CuHg2InSe4 (space group Cm, #8) | r2SCAN+rVV10 | formation enthalpy -0.36 eV atom⁻¹
AlB2-type HfB2 (space group P6/mmm) | r2SCAN+rVV10 | formation enthalpy -1.09 eV atom⁻¹; vs measured: formation enthalpy = -80 kcal/mol, or -1.16 eV/atom (298 K)